Simulation summary

A C atom (in C3H9NSi; bonded to 3 H and Si) of the adsorbed product of the step O-SiMe2(NMe2)* + H → O-SiMe(NMe2)* + CH4 (earlier: SiMe2(NMe2)2 binds at O-H and loses NMe2 as HNMe2) on hydroxylated α-cristobalite SiO2(101) (single silanols, 4.9 OH/nm²) (coverage 0.61 per nm²) was studied in PBEsol ΔSCF on r2SCAN+rVV10 geometries (remark: not checked against measurements; the product may have lower forms), where its core-level C 1s binding-energy shift (relative to C bonded to 3 H and Si in gaseous SiMe2(NMe2)2) equals 0.30 eV. P at the coincidence interface of Mo(001) with TiN(001) (one solute atom per 0.79 nm², matched at 8:9 surface cells, rotated by 45°, TiN strained by -0.7% and -0.7%) was studied in DFT-PBEsol (remark: the same calculation in r2SCAN missed its lab check; an idealized interface, with no sites tried inside the TiN), where its Rice-Wang change in the work of separation per solute atom (negative if embrittling) (solute on the TiN fracture surface) equals 2.64 eV. Within HSE06 (relaxed in HSE06), fluorine incorporated in place of oxygen in an amorphous In-Ga-O network (In-to-Ga ratio of 3 to 1) (at an O site originally bonded to In at 2.13 Å, In at 2.21 Å, In at 2.31 Å, In at 2.64 Å, Fermi level at the conduction band minimum, against ½F2 and ½O2) (remark: a learned potential made the glass; not checked against measurements; one site in one model) is found to have a formation energy (charge +1) of -1.85 eV. Within ωB97X-D3(BJ), gaseous CCl3Br⁻ (doublet, anion of: bromotrichloromethane) is found to have a zero-point energy of 0.203 eV, a lowest harmonic wavenumber of 77 cm-1 and a highest harmonic wavenumber of 831 cm-1.